Q: What does r²SCAN give for orthorhombic MoWBC2 in Pmm2, No. 25 (SL with (m, n) = (2, 2))?
A: The average distance d_avg from Mo to the 8 nearest atoms is 2.315 Å.